Computed values

We ran r2SCAN+rVV10 on La/W co-substituted Pca2₁ Hf₀.₅Zr₀.₅O₂ (La on 6.25% of cation sites, W on 3.12% of cation sites) (stress-free, one quasi-random Zr15Hf14La2WO64 cell) and found that its effective coordination number (ECN) of W is 6.0, its average bond length l_av of W is 1.958 Å, its effective coordination number (ECN) of O is 3.3 and its average bond length l_av of O is 2.134 Å.